Task: estimate the transition-state theory on r2SCAN+rVV10 result for the reaction O-[C3H9Si]* + MoO2Cl2 → O-MoOCl2(O[C3H9Si])* at a full inhibitor layer of (dimethylamino)trimethylsilane (bound by SiMe3(NMe2) + H* → SiC3H9* + C2H7N; 2.5 per nm²), less one molecule per cell, on amorphous Si2N2O with 1.7 NH2, 3.4 OH and 3.4 NH per nm² (1.18 nm² cell, gas at 10 Pa) (remark: not checked against measurements; an unconfirmed saddle; its edge-sharing tetrahedra may be unusually reactive; one patch of a glass that a learned potential made; the product can fall back, so it assumes a further step that takes 1 s; the slab has a lower form; with estimated vibrations).
Answer: log10 of the net rate per site in s⁻¹ at 250 °C, for this reaction in the absence of competing ones -12.3, log10 of the net rate per site in s⁻¹ at 400 °C, for this reaction in the absence of competing ones -12.2 and log10 of the net rate per site in s⁻¹ at 550 °C, for this reaction in the absence of competing ones -12.6

Task: estimate the PBEsol + Boltzmann transport with a constant mean free path result for YPt2 (Fd-3m) (r2SCAN structure) (remark: the same calculation in r2SCAN missed its lab check).
Answer: ordinary R_H at 295 K (low-field limit, negative if electron-like) 2.62 ×10⁻¹⁰ m³/C

Task: estimate the LDA result for polar orthorhombic (Pca21) HfO2 with In on 12.5% of the cation sites and Ta on 12.5% of the cation sites (no applied stress, one quasirandom Hf24In4Ta4O64 supercell, single-domain homogeneous reversal, Pbcm-mediated, O crossing from one side of the cation planes to the other) (remark: the same calculation in r2SCAN+rVV10 missed its lab check; real films switch at far lower fields).
Answer: intrinsic switching field from the maximum slope of the energy path, forward 19.3 MV/cm and intrinsic switching field from the maximum slope of the energy path, backward 17.4 MV/cm

Task: estimate the r2SCAN+rVV10 result for a 5-atom tin nucleus on the surface of monolayer WSe2 (unreacted with the surface) (remark: this method missed its lab check).
Answer: energy of the heaped or upright form less the flat-lying form -0.84 eV

Q: What does ωB97M-V/SMD//B3LYP-D4 with 12 explicit outer waters and a learned potential's vibrations give for the aqueous conversion of [TaO(OH)3(H2O)2] (octahedral, singlet) to [Ta(OH)5(H2O)] (octahedral, singlet) (H₂O(l) used to balance the equation) (remark: not checked against measurements; unsure by about 10 kJ/mol)?
A: The ΔG° at 25 °C is 1.0 kJ/mol.

Q: What does r²SCAN give for vacancy-mediated migration of Cu in titanium carbide (Fm-3m) (substitutional on the Ti site, paired with V_Ti) (remark: not checked against measurements)?
A: The binding energy of the solute–vacancy pair (positive values mean binding) is 2.07 eV.

Q: What does B2GP-PLYP-D3(BJ)//ωB97X-D3(BJ) give for the reaction PbOCl(g) → PbO(g) + Cl(g) (remark: not checked against measurements)?
A: The bond dissociation energy D_0 is 1.61 eV.

Q: What does rev-vdW-DF2//r2SCAN+rVV10 give for the removal of one surface atom as AlF3(g) on AlN(10-10), with one F on each top Al and one H on each top N, after replacing 2.2 N per nm² by 3 F each (0.93 nm² supercell) (remark: not checked against measurements; a rebuilt layer, which a real surface needn't reach; an upper bound)?
A: The minimum removal energy over the sites sampled, any ligands coming from the surface is 2.11 eV.

Task: estimate the LAK on r2SCAN geometries result for a Zn atom (bonded to 4 O; 3.54 Å from the defect) at interstitial H (charge -1; as H on metal; nearest metals Zn at 1.6 Å, Zn at 1.6 Å, Zn at 2.6 Å, Zn at 2.8 Å and Zn at 3.5 Å) in Ga-Zn-O in the amorphous phase (Ga:Zn at. ratio 1:2) (remark: such values missed their lab check; a learned potential made the glass; usually not the lowest form at this charge; includes a lasting rearrangement of the glass).
Answer: C_Q(⁶⁷Zn) -18.0 MHz

Q: What does ωB97M-V//ωB97X-D3(BJ) give for the gas-phase dissociative electron attachment e⁻ + Ti(OMe)4 → Ti(OMe)3 + OCH3⁻ (remark: not checked against measurements)?
A: The reaction threshold energy from thermochemistry at 0 K is 2.35 eV.

Task: estimate the r2SCAN-D4//PBE0-D3(BJ) result for the gas-phase reaction Ga(OEt)3 + H2O → Ga(OH)(OEt)2 + EtOH (remark: not checked against measurements).
Answer: reaction enthalpy change, ΔH_rxn (298 K) 1.2 kJ/mol

Q: What does LAK + defect scattering theory give for the point defect C_i in osmium monosilicide (Pm-3m) (remark: not checked against measurements; may not be converged with the cell's size; spin-orbit coupling would change it)?
A: The specific residual resistivity (dilute limit) is 17.4 μΩ cm per at.%.

Q: What does HSE06 (relaxed in HSE06) give for amorphous indium zinc oxide (In:Zn = 5:1 in atomic ratio) with interstitial hydrogen (remark: a learned potential made the glass; probably too shallow; leaves out levels buried in the valence band)?
A: The σ_sites of the occupied KS H level, charge -1 is 0.15 eV.

Q: What does PBE0-D3(BJ) on r2SCAN+rVV10 geometries give for the reaction Zr-O + H2O → Zr-OH + H-O of one molecule with one Zr-O bond in ZrSiO4 glass (representative scissile bond of 2.12 Å, attacked Zr center 7-fold coordinated by O, departing O 3-fold by Zr, angled 109° and 132° from that bond) (remark: a learned potential made the glass)?
A: The computed supercell bandgap at the Γ point prior to insertion of the molecule is 6.33 eV and the computed zone-centre energy gap of the cell before the neighbouring molecule reacts is 6.39 eV.

Q: What does r2SCAN + T-matrix and Boltzmann transport give for the point defect Ni_Si in 3C-silicon carbide (F-43m) (charge state +2, free-carrier scattering neglected, defect concentration 1 × 10²⁰ cm⁻³) (remark: this method missed its lab check on dopants that give free carriers; the defect's scattering is probably a little low; may not be converged in the phonon mesh)?
A: The k_L (T = 200 K) is 378 W/(m K), the k_L (T = 400 K) is 193 W/(m K) and the k_L (T = 600 K) is 135 W/(m K).

Q: What does ωB97M-V/SMD//B3LYP-D4 give for the second transition state in the aqueous cleavage of the Si-Si bond of SiH3-SiH3 (a cluster model of silicon) by water (3 further explicit waters, in pure water, direct path with no adduct; at this point: 2 H transfers)?
A: The central Si atomic charge (IAO) is 1.01 e and the leaving Si atom charge (IAO) is -0.12 e.